Computed values

Task: estimate the PBE result for ordered Cs₀.₅Na₀.₅F (space group R3̄m).
Answer: low-frequency dielectric constant 11

Q: What does PBE give for InGaO₃ (space group R32)?
A: The low-frequency dielectric constant is 16.

Task: estimate the PBEsol result for AlVC₂ (space group P6₃mc) (remark: doubtful).
Answer: low-frequency dielectric constant 31

Q: What does PBE give for CsRbSr2Cl6 (space group Amm2)?
A: The low-frequency dielectric constant is 7.